DFT results

[r2SCAN] TcSb (P213): energy of formation = 0.12 eV per atom